First-principles data

| Crystal | Space group | Method | Remark | Magnetic moment [μB per atom] |
|---|---|---|---|---|
| Ca4AgZn3 | Pmm2 | r2SCAN meta-GGA | - | 0.00 |
| rock-salt YAs | Fm-3m | r2SCAN+rVV10 | - | 0.00 |
| RbK2NaIn4O8 | No. 166 | r2SCANh | - | 0.00 |
| BaCu2Al | No. 166 | r2SCAN meta-GGA | - | 0.00 |
| Hf3ZnC2Bi | No. 160 | r2SCAN meta-GGA | - | 0.00 |
| KMnO4 | No. 62 | r2SCAN+rVV10 | - | 0.00 |
| ScNiPt6 | No. 225 | r2SCAN meta-GGA | the magnetic order is undecided | 0.25 |
| Zr24O7N20 | No. 162 | r2SCAN meta-GGA | - | 0.00 |